DFT results

According to r2SCAN meta-GGA, hexagonal Ca2ThAl6 in P6/mmm has an enthalpy of formation of -0.33 eV/atom.